According to HSE06@PBE, a (112̄0)-oriented Ge1 Si5 surface (P3m1, #156) (5.8-Å-thick slab passivated with hydrogen) has an electron affinity (EA) of 3.06 eV.
At the PBE+D3(BJ) level, the (1 1 0) surface plane of stishovite (SiO₂) (8.9 Å thick layer) shows an electron affinity (EA) of 4.43 eV. In the lab, SiO2 (amorphous) shows an electron affinity of 0.9 eV (300 K, approximate).
According to rSCAN, an ultrathin sheet of Hf1 Se1 Te1 has an electron affinity (EA) of 4.80 eV.
According to DFT-LDA, a sheet of As2S3 has an electron affinity (EA) of 3.70 eV.
According to PBE0@PBE, the (11-20) surface of LaLuO3 (P3m1) (7.5 Å film) has an electron affinity (EA) of 0.81 eV.
At the PBE+D3(BJ) level, an ultrathin sheet of Bi1 In1 Se3 (C2/m, #12) (2 monolayers) shows an electron affinity (EA) of 5.13 eV.
At the DFT (r2SCAN) level, a (1 0 0)-oriented Si3 Sn1 surface (Pmma, #51) (4.0-Å-thick slab passivated with hydrogen) shows an electron affinity (EA) of 3.09 eV.
At the HSE06@PBE level, a (0001)-oriented corundum-type In₂O₃ surface (R3̄c, #167) (12.1 Å thick layer) shows an electron affinity (EA) of 4.82 eV. When In2O3 (Ia-3) is measured, the electron affinity is 4.5 eV.